At the PBEsol level, IrRu [Pmma] shows a D(E) averaged from about 0.4 eV below to about 0.4 eV above E_F of 0.940 states/eV per atom, a G_VRH of 180.1 GPa, a Young's modulus (Voigt–Reuss–Hill average) of 465.3 GPa, a highest phonon frequency at q = 0 for the cell used in the calculation of 243.3 cm⁻¹, a ΔE_mix vs. P63/mmc Ru and P63/mmc Ir of -89.19 meV atom⁻¹ and a Voigt-Reuss-Hill Poisson ratio ν_VRH of 0.292.
According to HSE06, Hf4GeSi [I422] has a D(E) averaged from about 0.4 eV below to about 0.4 eV above E_F of 0.326 states/eV per atom.
According to PBEsol, HfTa4Mo [P-1] has a D(E) averaged from about 0.4 eV below to about 0.4 eV above E_F of 1.182 states/eV per atom and a highest phonon frequency at q = 0 for the cell used in the calculation of 215.2 cm⁻¹.
According to WC, L12 TaCo3 [Pm-3m] has a D(E) averaged from about 0.4 eV below to about 0.4 eV above E_F of 1.072 states/eV per atom.